| Compound | Space group | System | Functional | Remark | Result |
|---|---|---|---|---|---|
| an extra Si atom in amorphous Ta4N | - | relaxed from the largest voids, mean over sites | RPBE on r²SCAN geometries | not checked against measurements; a learned potential made the glass | E_sol vs. bulk Si -1.25 eV |
| O vacancy near the interface of HfO₂ on SiO₂ on Si(110) | - | within the amorphous HfO₂ layer, at a distance of 2.9 Å from its first boundary with SiO₂ (interface 2), site with 4 nearest-neighbor Hf | r²SCAN | one site in one model; shallow levels aren't counted; the defect moves or rebonds away from this site; a lower structure may be missing | q for all EF within the Si band gap 2 e |
| gas-phase dissociative ionization e⁻ + MoO2MeCl → MoO2Me + Cl⁺ + 2 e⁻ | - | - | PBE0-D3(BJ)//ωB97X-D3(BJ) | not checked against measurements | 0 K thermochemical threshold energy 17.48 eV |
| W | #229 | uniaxial tension along [111] superimposed on a constant hydrostatic pressure of 4 GPa, other stress components relaxed, stress and strain relative to the hydrostatic state | r²SCAN | - | transverse strain along [11̄0] at 15% tensile strain -3.9 %; transverse strain along [11̄0] at 17.5% tensile strain -4.4 %; transverse strain along [11̄0] at 20% tensile strain -4.9 %; transverse strain along [11̄0] at 22.5% tensile strain -5.4 %; transverse strain along [11̄0] at 25% tensile strain -5.9 %; transverse strain along [11̄0] at 27.5% tensile strain -6.5 % |
| AlMe2Cl adsorbed on bare α-Al2O3(0001) | - | non-dissociative adsorption, θ = 0.73 nm⁻² | RPA@PBEsol//r²SCAN+rVV10 | not checked against measurements; counts from the monomer, though the vapour can be largely dimers | electronic adsorption energy ΔE_ads, exothermic negative -3.97 eV |
| RhAl | #221 | free-standing (110) nanofilm (thickness 0.42 nm), 2-atomic-layer film with current flowing along [001] at 300 K | RPBE on rescaled r²SCAN geometries | not checked against measurements | Sharvin conductance per unit width with EF shifted by -0.2 eV 5.33 G₀/nm; Sharvin conductance per unit width with EF shifted by -0.1 eV 4.94 G₀/nm; Sharvin conductance per unit width with EF shifted by +0.1 eV 4.62 G₀/nm; Sharvin conductance per unit width with EF shifted by +0.2 eV 4.71 G₀/nm |
| gas-phase reaction BCl2(OPh) → BCl2 + OPh | - | - | r²SCAN-D4//PBE0-D3(BJ) | not checked against measurements | BDE_298 446.3 kJ mol⁻¹ |
| oxygen vacancy in amorphous gallium–zinc oxide (Ga:Zn atomic ratio 2:1) | - | model 3 (168 atoms/cell) | r²SCAN + transition-state theory | a learned potential made the glass; not checked against measurements | diffusion activation energy of the defect (charge state +2, 100–400 °C) 1.77 eV; log D0 (base 10, D0 in cm²/s) from the Arrhenius relation D = D0 exp(-Ea/kT), q = +2, 100 to 400 °C -0.5 |
| clean C54-TiSi₂(001) | - | C atom (bonded to H, 2 C and Pt, and to Ti of the surface) of intact adsorbed Pt(MeCp)Me3, 0.64 nm⁻² coverage | r²SCAN ΔSCF on r²SCAN+rVV10 geometries | its lab check passed, but had no case like this; the thin slab distorts; the surface is metastable, as it has a lower form; partly dissociated, with a bond stretched by over 18%; at best metastable, as a reacted form is lower | C 1s BE (vs. EF, one-point calibration to experiment) 284.43 eV |
| Sr₂TiO₄ in the Ruddlesden-Popper structure | - | (001) film coherently strained to SrVO₃, space group I4/mmm | r²SCAN+rVV10 | not checked against measurements | O contribution to the valence band maximum 0.97; fractional contribution of titanium to the conduction band edge 0.95 |
| gas-phase reaction Hf(OEt)4 + H2S → Hf(OEt)3(SH) + EtOH | - | - | transition-state theory on r²SCAN-D4//PBE0-D3(BJ) | not checked against measurements; the saddle lies below the separated products; the barrier from the reactants' complex may be much higher | log10 of the reaction frequency per molecule (s⁻¹) in 100 Pa of co-reactant at 200 °C 1.1; log10 of the reaction frequency per molecule (s⁻¹) in 100 Pa of co-reactant at 300 °C 1.1; log10 of the reaction frequency per molecule (s⁻¹) in 100 Pa of co-reactant at 400 °C 1.1 |
| BaCu₈P₄ | #87 | r2SCAN-relaxed structure | HSE06 + Boltzmann transport with a constant mean free path | the same calculation in r2SCAN missed its lab check; so anisotropic that a polycrystal's value can lie far from the mean | 295 K Hall concentration (unsigned, from the mean Hall coefficient) 1.44 ×10²² cm⁻³; Hall mobility at 295 K divided by the mean free path in nm 2.00 cm2/V·s |
| Ni2Si | Pnma | Co on Si's site | RPBE + defect scattering theory | not checked against measurements; the functionals differ widely | Tr(Δρ0)/(3c) (c → 0) 21.6 μΩ cm per at.% |
| gaseous SiCl2(NCMe) | - | name: (acetonitrile)dichlorosilicon | binary-encounter-Bethe (BEB) theory on Hartree-Fock orbitals with an ωB97M-V threshold | not checked against measurements | total electron-impact ionization cross section at 70 eV 15.8 Å²; total electron-impact ionization cross section at 100 eV 15.1 Å²; total electron-impact ionization cross section at 200 eV 11.7 Å²; total electron-impact ionization cross section at 500 eV 6.71 Å²; total electron-impact ionization cross section at 1000 eV 4.03 Å² |
| the gas-phase dissociative electron attachment e⁻ + B(NMe2)2 → B(NMe2) + NMe2⁻ | - | - | PBE0-D3(BJ)//ωB97X-D3(BJ) | not checked against measurements | 0 K thermochemical threshold energy 3.06 eV |
| product adduct in the gas-phase ligand-exchange reaction of AlF₃ with AlCl₃ to give AlClF₂ and AlCl₂F | - | calculated as a singlet | ωB97X-D3(BJ) | - | scissile Al–F bond distance 1.81 Å; Mayer bond order (MBO) of the Al–F bond cleaved during the reaction 0.62; scissile Al–Cl bond distance 4.16 Å; Mayer bond order (MBO) of the Al–Cl bond cleaved during the reaction 0.00; aluminum–chlorine distance for the bond that the reaction forms 2.06 Å; Mayer bond order of the new Al–Cl bond made by the reaction 1.27 |
| amorphous Si3N4 with 4.3 NH2 and 4.3 NH per nm² | - | tricarbonyl(trimethylenemethane)ruthenium adsorbed on a full inhibitor layer of acetic acid (bound by AcOH + NH2* → C2H3O2* + NH3; 4.3 per nm²), 1.16 nm² cell | r²SCAN+rVV10 | not checked against measurements; one patch of a glass that a learned potential made; the slab has a lower form | non-dissociative adsorption energy (negative if bound) -0.65 eV |
| bare (110)-oriented molybdenum surface | - | Cl atom (in Cl3Si; bonded to Si) of the adsorbed product of the step SiCl4 → SiCl3* + Cl*, 0.89 nm⁻² coverage | r²SCAN ΔSCF on r²SCAN+rVV10 geometries | its lab check passed, but had no case like this; the product may have lower forms; a charge-transfer final state, so the main line may lie higher | Cl 2p3/2 BE (vs. EF, one-point calibration to experiment) 199.31 eV |
| amorphous porous organosilicate (SiCOH) with a 2:3 molar ratio of methyl groups to silicon (Si₂₇C₁₈O₄₅H₅₄ structural model) | - | reaction Si-O + HCl → Si-Cl + H-O of one molecule with one Si-O bond, for one reaction site picked to give a low-energy product, where O joining 2 Si at 151° is displaced from Si bonded to 3 O and 1 C, breaking a 1.63 Å bond | r²SCAN+rVV10 | not checked against measurements; the glass is a bond-switching model | insertion energy of the intact molecule from the gas phase to a site beside the bond in the empty glass -0.36 eV |
| 4H-SiC | P63mc | interstitial N, net spin 1 μB at charge +2 and 0 μB at charge +1 | r²SCAN + one-dimensional multiphonon theory with HSE06 coupling | one charge would lose its carrier to a band; such values missed their lab check badly, and real capture can be far faster | direct MPE hole capture cross section at 300 K (initial charge +1) 3.4e-21 cm² |
| free-standing (110) film of 16 cation layers cut from zinc blende (F-43m) AlN | - | Miller indices referred to a 4.4 × 4.4 × 4.4 Å cell, clean surface | r²SCAN+rVV10 | the same calculation in HSE06 missed its lab check; the k-mesh can miss a band edge | E_vac − E_VBM(bulk) averaged over both surfaces 6.44 eV |
| loss of one I atom from adsorbed SiFI to the Co/Si-terminated CoSi(100) surface, leaving SiF* and I* | - | - | optB88-vdW//rev-vdW-DF2 | not checked against measurements | reaction energy E_rxn, non-interacting separate adsorbates 0.23 eV |
| O_i defect in amorphous In-Zn oxide, cation ratio In:Zn = 1:3 | - | at a site where it rests at charge 0 as a peroxide ion, with O bonded to Zn at 2.08 Å, In at 2.27 Å, and O bonded to Zn at 2.02 Å, Zn at 2.02 Å, Zn at 2.05 Å | r²SCAN | a learned potential made the glass; not checked against measurements, and a related check on crystals missed; one site in one model; includes a lasting rearrangement of the glass | (2-/0) level relative to the valence band maximum 0.39 eV |
| free pair of neutral strontium and cadmium atoms | - | minimum-energy electronic state among those found | scalar-relativistic r²SCAN | - | highest occupied molecular orbital energy at a separation of 2.2 Å -3.12 eV; highest occupied molecular orbital energy at a separation of 2.4 Å -2.93 eV; highest occupied molecular orbital energy at a separation of 2.6 Å -2.77 eV; highest occupied molecular orbital energy at a separation of 2.8 Å -3.20 eV; highest occupied molecular orbital energy at a separation of 3 Å -3.26 eV; highest occupied molecular orbital energy at a separation of 3.25 Å -3.33 eV |